Computed values

crystal	symmetry	method	mean Bader basin volume (Hf) [Å³]	mean Bader basin volume (Zr) [Å³]	mean Bader basin volume (Ga) [Å³]
ordered Hf₀.₅Zr₀.₅Ga	Amm2	DFT (r2SCAN)	16.6	16.0	21.4